Simulation summary

We ran r2SCAN+rVV10 on a substitutional Cr impurity at the Mn site (Cr_Mn) in MnTe2 in Cmcm, orthorhombic (substitution level 1/8) and found that its density of states within about 0.4 eV of the Fermi energy is 0.331 states/eV per atom, its DOS spin polarization near EF is -8.47 %, its cell spin magnetic moment is 0.701 μB and its maximum local spin moment is 3.657 μB.